Task: estimate the DFT-r2SCAN result for rubidium sesquioxide (Fdd2, #43).
Answer: C44 10.7 GPa, C55 8.7 GPa and C66 16.1 GPa

Q: What does DFT-r2SCAN give for SnOF₂ (P2₁, #4)?
A: The C46 is -0.6 GPa.

Q: What does DFT-r2SCAN give for Au₃AsS₃ (R3c, #161)?
A: The C11 is 49.1 GPa, the C12 is 26.4 GPa, the C13 is 29.9 GPa, the C33 is 44.7 GPa, the C44 is 14.1 GPa and the C14 is 2.0 GPa.

Task: estimate the r2SCAN+U result for cubic Cr₃B₇O₁₃Cl.
Answer: C11 347 GPa, C12 83.1 GPa and C44 86.6 GPa